First-principles data

| Crystal | Space group | Case | Method | Remark | E_f [eV] |
|---|---|---|---|---|---|
| keutschite (AgCu2AsS4) | - | neutral H at an interstitial site (H_i), 40-atom cell, μi = μi(pure element) | r²SCAN | - | 0.91 |
| scandium(III) telluride (Sc2Te3) | C2/m | neutral Sc self-interstitial (Sc_i), in the tellurium-rich limit, using a cell of 30 atoms | GGA-PBEsol | - | 1.31 |
| Sr3Al2MoO9 | P-3m1 | neutral O vacancy (next to 1 Al and 1 Mo), 45-atom cell, from the pure elements | r²SCAN | - | 5.05 |
| Ti4Cr2C3N3 | P3m1 | neutral Cr-on-Ti antisite (site 4 of 4), 48-atom cell, from the pure elements | GGA-PBEsol | doubtful | 2.13 |
| S1 Sb2 Te2 | P-1 | neutral Te vacancy (V_Te) (site 1 of 3), 30-atom cell, μi = μi(pure element) | rev-vdW-DF2 | - | 1.27 |
| Au2 Mg1 Sc1 Si2 | P-6m2 | neutral Si vacancy (V_Si), 24-atom cell, μi = μi(pure element) | PET-OMat-S (machine-learned potential) | - | 1.43 |
| BaTeSe | Imm2 | neutral Se vacancy (next to 2 Te), 36-atom cell, from the pure elements | HSE | doubtful: it includes the strain energy of another functional's geometry | 0.90 |
| Au7 Ca1 | Fm-3m | neutral Au vacancy (V_Au) (next to 12 Au), in the gold-rich limit, using a cell of 32 atoms | MS-B86bl | doubtful: it includes the strain energy of another functional's geometry | 0.77 |
| Ba3 Ca1 F8 | I4/mmm | neutral Ca on the Ba site (Ca_Ba) (site 2 of 2), 24-atom cell, μi = μi(pure element) | r²SCAN | - | 0.26 |
| As1 Cs2 P1 Sr2 | P4mm | neutral Cs vacancy (V_Cs) (next to 1 P), 24-atom cell, μi = μi(pure element) | LDA | doubtful: it includes the strain energy of another functional's geometry | 2.09 |
| As2 Ca1 Ni2 Y1 | P63/mmc | neutral Y vacancy (V_Y), 36-atom cell, μi = μi(pure element) | AM05 | doubtful: it includes the strain energy of another functional's geometry | 5.23 |
| KNaMg2Bi2 | P4mm | neutral Mg-on-Na antisite, 24-atom cell, from the pure elements | MS0 | doubtful: it includes the strain energy of another functional's geometry | 1.20 |
| Nb4 Se10 W1 | Cm | neutral Se vacancy (V_Se) (site 3 of 10), 45-atom cell, μi = μi(pure element) | HSE | doubtful: it includes the strain energy of another functional's geometry | 3.79 |
| Pd2AuAg2In2 | C2/m | neutral Pd-on-Au antisite, 28-atom cell, from the pure elements | HSE | doubtful: it includes the strain energy of another functional's geometry | -0.61 |
| Ge3 Hf1 O8 | P2/m | neutral Li at an interstitial site (Li_i), 48-atom cell, μi = μi(pure element) | AM05 | doubtful: it includes the strain energy of another functional's geometry | -0.24 |
| Al1 Co1 Ta4 | P4/mcc | neutral O at an interstitial site (O_i), 24-atom cell, μi = μi(pure element) | GGA-PBEsol | - | -2.65 |
| Hf1 Zn3 Zr12 | P4/mmm | neutral Zr on the Zn site (Zr_Zn) (site 1 of 2), 32-atom cell, μi = μi(pure element) | r²SCAN | - | 1.52 |
| Cd3SSe2 | P63mc | neutral Cd vacancy (next to 3 S and 1 Se), 48-atom cell, from the pure elements | SevenNet-l3i5 (machine-learned potential) | - | 2.93 |
| Al1 Cr1 La3 S7 | P63 | neutral O at an interstitial site (O_i), 24-atom cell, μi = μi(pure element) | r2SCAN+rVV10 | doubtful: the cells may differ in a second way, such as a distortion that only some of them made, so their differences needn't come from the stated change | -0.98 |
| Pt1 Rh1 V2 | Cmmm | neutral vanadium vacancy (Vac_V), 32-atom cell, μi = μi(pure element) | HSE | doubtful: it includes the strain energy of another functional's geometry | 2.96 |
| Al1 Cr1 Pt2 | P4/mmm | neutral Al on the Cr site (Al_Cr), 32-atom cell, μi = μi(pure element) | PET-OMat-S (machine-learned potential) | - | -1.43 |
| Si4 Sn1 | Cm | neutral Sn on the Si site (Sn_Si) (site 4 of 5), in the tin-rich limit, using a cell of 30 atoms | r2SCAN+rVV10 | - | 0.47 |
| KNaPb2Br6 | R3 | neutral Pb vacancy (site 2 of 2), 30-atom cell, from the pure elements | GGA-PBEsol | - | 3.65 |
| SrY4Se5 | R-3m | neutral Se vacancy (site 1 of 3), 30-atom cell, from the pure elements | GGA-PBEsol | - | 3.90 |